DFT results

formula & theory & remark & elevation of the potassium atom above the sheet's outer plane of atoms with charge -1 [angstrom] & QB(K) at q = -1 [e] \\
\hline
single potassium atom adsorbed on a suspended GaSe monolayer & HSE06 & such sites, shapes and spins missed their lab check & 2.38 & 0.86 \\